DFT results

Crystal & Case & Functional & Remark & Result \\
\hline
aluminum–cesium neutral-atom pair in isolation & lowest state found, E(AB) − E(A) − E(B) & scalar-relativistic r2SCAN & not checked against measurements & potential energy of interaction with the atoms 0.25 Å apart 7567.2 eV; potential energy of interaction with the atoms 0.3 Å apart 5045.4 eV; potential energy of interaction with the atoms 0.35 Å apart 3478.4 eV; potential energy of interaction with the atoms 0.4 Å apart 2449.5 eV; potential energy of interaction with the atoms 0.45 Å apart 1776.5 eV; potential energy of interaction with the atoms 0.5 Å apart 1326.0 eV \\
chromium–bismuth neutral-atom pair in isolation & lowest state found, E(AB) − E(A) − E(B) & scalar-relativistic LDA & not checked against measurements; lacks spin-orbit coupling, which matters here & potential energy of interaction with the atoms 1.1 Å apart 129.2 eV; potential energy of interaction with the atoms 1.2 Å apart 85.50 eV; potential energy of interaction with the atoms 1.3 Å apart 56.23 eV; potential energy of interaction with the atoms 1.4 Å apart 36.90 eV; potential energy of interaction with the atoms 1.5 Å apart 23.50 eV; potential energy of interaction with the atoms 1.6 Å apart 14.66 eV \\